First-principles data

At the HSE06 level, rhombohedral BiFeO3 (R3c) (remark: not the ground state) shows a computed band gap of 2.78 eV.